First-principles data

* TiMoNi3Al3 [R3m]: PW91 average DOS within approximately ±0.2 eV of the Fermi level 0.511 states/eV per atom